Simulation summary

According to vdW-DF-cx, C<sub>2</sub>Ge<sub>3</sub>Mo<sub>4</sub>SiSr<sub>2</sub> (space group I4mm) (remark: doubtful: it includes the strain energy of another functional's geometry) has an energy of mixing from SrMo2Si2C and SrMo2Ge2C in the P4/mmm structure of -0.774 meV/atom.